formula, system, theory, remark, result
amorphous InGaZnO4 (a-InGaZnO4), "O atom (bonded to 3 In and 1 Zn; 3.08 Å from the defect) at interstitial H (charge -1; as H on metal; nearest metals In at 1.8 Å, In at 2.0 Å, Ga at 3.0 Å, Ga at 3.0 Å and In at 3.1 Å)", HSE06 on r2SCAN geometries, such values missed their lab check; a learned potential made the glass; usually not the lowest form at this charge; includes a lasting rearrangement of the glass, ¹⁷O C_Q -1.86 MHz
amorphous In-Zn mixed oxide with a molar In-to-Zn ratio of 1:1, "O atom (bonded to 2 In and 3 Zn; 3.04 Å from the defect) at an O vacancy holding two H (charge 0; as two H on metals; the missing O was bonded to 2 In and 1 Zn; nearest metals Zn at 1.9 Å, In at 2.0 Å, In at 2.1 Å, In at 3.1 Å and In at 3.4 Å)", HSE06 on r2SCAN geometries, such values missed their lab check; a learned potential made the glass; includes a lasting rearrangement of the glass, ¹⁷O C_Q 1.43 MHz
amorphous Ga2O3 (a-Ga2O3), "O atom (bonded to 3 Ga; 2.81 Å from the defect) at interstitial H (charge -1; as H on metal; nearest metals Ga at 1.6 Å, Ga at 1.9 Å, Ga at 2.8 Å, Ga at 2.9 Å and Ga at 2.9 Å)", DFT (r2SCAN), such values missed their lab check; a learned potential made the glass; usually not the lowest form at this charge, ¹⁷O C_Q 3.31 MHz; η_Q 0.88